First-principles data

| compound | symmetry | system | functional | result |
|---|---|---|---|---|
| Na₂Ti₂Sb₂O | No. 139 | - | SCAN | electronic density of states near the Fermi level (within about 0.4 eV) 0.447 states/eV per atom |
| VPtS₂Se₂ | - | 2D slab | PBE | electronic density of states near the Fermi level (within about 0.4 eV) 0.487 states/eV per atom; spin polarisation near the Fermi level 70.10 %; maximum site-projected spin moment 1.188 μB |
| Ti2PtNiSi2 | Pmn21 | - | r²SCAN+rVV10 | electronic density of states near the Fermi level (within about 0.4 eV) 0.424 states/eV per atom |
| WMoN₂ | No. 25 | antimony at the tungsten position (Sb_W), Sb doping level: 12.5% | TPSS | electronic density of states near the Fermi level (within about 0.4 eV) 0.484 states/eV per atom |
| AlBNSb | R3m | Si substituting for Al, 1 in 7 | PBEsol | electronic density of states near the Fermi level (within about 0.4 eV) 0.187 states/eV per atom |
| ScHf₂C₃ | No. 164 | - | PBEsol | electronic density of states near the Fermi level (within about 0.4 eV) 0.316 states/eV per atom |
| Pt₄Ag₄MgPb₃ | No. 25 | - | PBE | electronic density of states near the Fermi level (within about 0.4 eV) 0.475 states/eV per atom |
| FeCoSi₄ | No. 166 | zinc at the iron position (Zn_Fe), on 1 of 4 sublattice sites | PBE | electronic density of states near the Fermi level (within about 0.4 eV) 0.439 states/eV per atom |